Simulation summary

GaMo$_3$Si$_5$ (space group P3$_2$21) was studied in r²SCAN, where its magnetic moment equals 0.00 μ_B/atom.